{"formula": "bare Ru(0001) as against amorphous HfO2 with 6.7 × 10¹⁴ OH/cm²", "case": "initial uptake of tricarbonyl(trimethylenemethane)ruthenium after the inhibitor trimethoxy(propyl)silane (100 Pa; a layer with a one-molecule gap in each cell wherever it stays), precursor at 10 Pa", "xc": "transition-state theory on optB88-vdW//r2SCAN+rVV10 (no better than guessing on published processes)", "remark": "r2SCAN+rVV10 missed its lab check on sticking probabilities; first steps on ideal surfaces, not a film's selectivity; one patch of a glass that a learned potential made; this approach missed its lab check on selectivity; uptake on Ru(0001) may be too high", "log10 of the relative uptake rate on Ru(0001) versus HfO2 at 150 °C": 11.7}